* OH-terminated amorphous HfO₂ (6.7 OH nm⁻²), reaction SiMe2(nOct)(NMe2) → SiMe2(nOct)* + NMe2* (SiMe2(nOct)(NMe2) = (dimethylamino)dimethyl(octyl)silane), 2.39 nm² supercell, gas pressure 10 Pa: transition-state theory on HSE06-D3(BJ)//r²SCAN+rVV10 (remark: r2SCAN+rVV10 missed its lab check on sticking probabilities; includes a rearrangement of the surface; one patch of a glass that a learned potential made; with estimated vibrations) log10[k(250 °C)/s⁻¹] for the adsorbed precursor state reacting -6.1